PET-OMat-S (machine-learned potential) run on Cu1 Mo1 Ru2 [P4/mmm] finished: E_form = 0.15 eV atom⁻¹
r2SCAN meta-GGA run on Ca1 Ga2 Pt2 Sr1 [P-3m1], same cell size and shape as SrYPt2Ga2 finished: average nearest-neighbor distance = 2.766 Å, average distance from the Ca site to its 12 nearest neighbors = 3.086 Å
DFT-LDA run on Ag1 Rh1 V1 W1 [Pmmm] finished: N(E) within ~0.2 eV of EF = 0.778 states/eV per atom, Fermi-surface average of vF = 3.834 10⁵ m/s
AM05 run on Ba1 S3 Si1 [C2/m] finished: theoretical min. direct gap = 3.053 eV